Computed values

We ran r2SCAN+rVV10 on polar orthorhombic (Pca21) ZrO2 with Ti on 6.25% of the cation sites ((111) film at +1% biaxial strain, one quasi-random Zr30Ti2O64 cell, uniform polarization reversal through the tetragonal structure) and found that its mean travel of the anions relative to the cations is 0.530 Å and its effective charge of an anion over its travel is -1.96 e.
We ran r2SCAN+rVV10 on polar orthorhombic (Pca21) Hf0.5Zr0.5O2 with Ce on 6.25% of the cation sites (zero stress, single Hf15Zr15Ce2O64 SQS cell, homogeneous polarization switching with polar and spacer layers interchanged) and found that its mean travel of the anions relative to the cations is 0.560 Å and its effective charge of an anion over its travel is -1.95 e.
We ran r2SCAN+rVV10 on polar orthorhombic (Pca21) HfO2 with N on 3.12% of the anion sites and compensating vacancies on 1.56% of the O sites (homogeneous switching via polar/spacer layer exchange, stress-free Hf32O61N2 cell) and found that its mean travel of the anions relative to the cations is 0.554 Å and its effective charge of an anion over its travel is -1.97 e.
We ran r2SCAN+rVV10 on Pb-doped polar orthorhombic Hf0.5Zr0.5O2 (Pca2₁) with Pb on 3.12% of cation sites and charge-compensating vacancies on 1.56% of O sites (no applied stress, one quasirandom Zr16Hf15PbO63 supercell, single-domain homogeneous reversal, Pbcm-mediated, O crossing from one side of the cation planes to the other) and found that its mean travel of the anions relative to the cations is 0.680 Å and its effective charge of an anion over its travel is -2.06 e.
We ran r2SCAN+rVV10 on Mg-doped polar orthorhombic ZrO2 (Pca2₁) with Mg on 3.12% of cation sites and charge-compensating vacancies on 1.56% of O sites (uniform cation-plane-crossing switching path through Pbcm (oxygen crosses), (111) film, ε_biax = -3%, one quasirandom Zr31MgO63 cell) and found that its mean travel of the anions relative to the cations is 0.687 Å and its effective charge of an anion over its travel is -1.98 e.
When polar orthorhombic (Pca21) Hf0.5Zr0.5O2 with Ca on 6.25% of the cation sites and compensating vacancies on 3.12% of the O sites (stress-free, one quasi-random Hf15Zr15Ca2O62 cell, uniform polarization reversal through the tetragonal structure) is calculated with r2SCAN+rVV10 (remark: the tetragonal structure is distorted), the mean travel of the anions relative to the cations is 0.480 Å and the effective charge of an anion over its travel is -1.97 e.
We ran r2SCAN+rVV10 on polar orthorhombic (Pca21) Hf0.5Zr0.5O2 with Ce on 6.25% of the cation sites (uniform switching with polar-spacer interchange, (001) film, ε_biax = -1%, one quasirandom Hf15Zr15Ce2O64 cell) and found that its mean travel of the anions relative to the cations is 0.572 Å and its effective charge of an anion over its travel is -1.99 e.
When polar orthorhombic (Pca21) Hf0.5Zr0.5O2 with Gd on 6.25% of the cation sites and compensating vacancies on 1.56% of the O sites ((001) film at -2% biaxial strain, one quasi-random Hf15Zr15Gd2O63 cell, uniform polarization reversal with the polar and spacer layers swapping roles) is calculated with r2SCAN+rVV10, the mean travel of the anions relative to the cations is 0.567 Å and the effective charge of an anion over its travel is -2.03 e.
We ran r2SCAN+rVV10 on Ba-doped polar orthorhombic HfO2 (Pca2₁) with Ba on 9.38% of cation sites and charge-compensating vacancies on 4.69% of O sites (no applied stress, one quasirandom Hf29Ba3O61 supercell, single-domain homogeneous reversal, Pbcm-mediated, O crossing from one side of the cation planes to the other) (remark: a more distorted form of the stress-free polar phase is lower; includes an atom's hop to another site) and found that its mean travel of the anions relative to the cations is 0.710 Å and its effective charge of an anion over its travel is -2.04 e.
We ran r2SCAN+rVV10 on wurtzite AlN with Zn on 25% of the cation sites and Hf on 25% of the cation sites (stress-free, one quasi-random Al24Zn12Hf12N48 cell, uniform polarization reversal through the layered hexagonal structure) and found that its mean travel of the anions relative to the cations is 1.096 Å and its effective charge of an anion over its travel is -2.96 e.
We ran r2SCAN+rVV10 on wurtzite AlN containing 33.3 at.% indium relative to total cations (uniform switching path through layered-hexagonal, (0001) film, ε_biax = +2%, one quasirandom Al32In16N48 cell) and found that its mean travel of the anions relative to the cations is 1.177 Å and its effective charge of an anion over its travel is -3.03 e.
When wurtzite Al0.83Sc0.17N with La on 16.7% of the cation sites (stress-free, one quasi-random Al32Sc8La8N48 cell, uniform polarization reversal through the layered hexagonal structure) is calculated with r2SCAN+rVV10, the mean travel of the anions relative to the cations is 1.145 Å and the effective charge of an anion over its travel is -2.95 e.
When Yb-doped polar orthorhombic HfO2 (Pca2₁) with Yb on 12.5% of cation sites and charge-compensating vacancies on 3.12% of O sites (no applied stress, one quasirandom Hf28Yb4O62 supercell, single-domain homogeneous reversal, Pbcm-mediated, O crossing from one side of the cation planes to the other) is calculated with r2SCAN+rVV10, the mean travel of the anions relative to the cations is 0.753 Å and the effective charge of an anion over its travel is -2.02 e.
We ran r2SCAN+rVV10 on wurtzite GaN with 4.17% Zn and 4.17% Zr on the cation sublattice (σ = 0, Ga44Zn2Zr2N48 SQS (one configuration), homogeneous P reversal, wurtzite → h-BN-like → inverted wurtzite) and found that its mean travel of the anions relative to the cations is 1.269 Å and its effective charge of an anion over its travel is -2.97 e.
We ran r2SCAN+rVV10 on La,Ga-codoped polar orthorhombic (Pca2_1) ZrO2 with La on 3.12% and Ga on 3.12% of the cation sites and compensating vacancies on 1.56% of the O sites (no applied stress, one quasirandom Zr30LaGaO63 supercell, single-domain homogeneous reversal, Pbcm-mediated, O crossing from one side of the cation planes to the other) and found that its mean travel of the anions relative to the cations is 0.703 Å and its effective charge of an anion over its travel is -2.02 e.
When Lu/Ta co-substituted Pca2₁ HfO2 (Lu on 6.25% of cation sites, Ta on 6.25% of cation sites) (zero stress, single Hf28Lu2Ta2O64 SQS cell, homogeneous polarization switching with polar and spacer layers interchanged) is calculated with r2SCAN+rVV10, the mean travel of the anions relative to the cations is 0.573 Å and the effective charge of an anion over its travel is -1.95 e.
We ran r2SCAN+rVV10 on Hf0.5Zr0.5O2 in the polar orthorhombic Pca2_1 structure with V replacing 12.5% of the cations and 3.12% of the cation sites left empty for charge compensation (zero stress, single Zr14Hf13V4O64 SQS cell, homogeneous polarization switching with polar and spacer layers interchanged) and found that its mean travel of the anions relative to the cations is 0.443 Å and its effective charge of an anion over its travel is -1.94 e.
We ran r2SCAN+rVV10 on Ca-doped polar orthorhombic ZrO2 (Pca2₁) with Ca on 3.12% of cation sites and charge-compensating vacancies on 1.56% of O sites (uniform cation-plane-crossing switching path through Pbcm (oxygen crosses), (001) film, ε_biax = +3%, one quasirandom Zr31CaO63 cell) and found that its mean travel of the anions relative to the cations is 0.774 Å and its effective charge of an anion over its travel is -2.08 e.
We ran r2SCAN+rVV10 on Ca-doped polar orthorhombic HfO2 (Pca2₁) with Ca on 6.25% of cation sites and charge-compensating vacancies on 3.12% of O sites (zero stress, single Hf30Ca2O62 SQS cell, homogeneous polarization switching with polar and spacer layers interchanged) and found that its mean travel of the anions relative to the cations is 0.516 Å and its effective charge of an anion over its travel is -1.96 e.
We ran r2SCAN+rVV10 on Sc/Nb co-substituted Pca2₁ HfO2 (Sc on 12.5% of cation sites, Nb on 12.5% of cation sites) (zero external stress, single Hf24Sc4Nb4O64 SQS cell, concerted ferroelectric switching via tetragonal geometry) and found that its mean travel of the anions relative to the cations is 0.574 Å and its effective charge of an anion over its travel is -1.97 e.
We ran r2SCAN+rVV10 on polar orthorhombic (Pca21) HfO2 with Te on 6.25% of the cation sites (zero external stress, single Hf30Te2O64 SQS cell, concerted ferroelectric switching via tetragonal geometry) (remark: the tetragonal structure is distorted) and found that its mean travel of the anions relative to the cations is 0.555 Å and its effective charge of an anion over its travel is -1.87 e.
When Sc-doped polar orthorhombic ZrO2 (Pca2₁) with Sc on 6.25% of cation sites and charge-compensating vacancies on 1.56% of O sites (uniform switching with polar-spacer interchange, (001) film, ε_biax = 0%, one quasirandom Zr30Sc2O63 cell) is calculated with r2SCAN+rVV10, the mean travel of the anions relative to the cations is 0.537 Å and the effective charge of an anion over its travel is -1.97 e.
We ran r2SCAN+rVV10 on La,Si-codoped polar orthorhombic (Pca2_1) Hf0.5Zr0.5O2 with La on 6.25% and Si on 3.12% of the cation sites and compensating vacancies on 1.56% of the O sites (zero external stress, single Zr15Hf14La2SiO63 SQS cell, concerted ferroelectric switching via tetragonal geometry) (remark: includes an atom's hop to another site) and found that its mean travel of the anions relative to the cations is 0.507 Å and its effective charge of an anion over its travel is -1.96 e.
We ran r2SCAN+rVV10 on polar orthorhombic (Pca21) ZrO2 ((001) film at -1% biaxial strain, uniform polarization reversal through the tetragonal structure) and found that its mean travel of the anions relative to the cations is 0.594 Å and its effective charge of an anion over its travel is -2.01 e.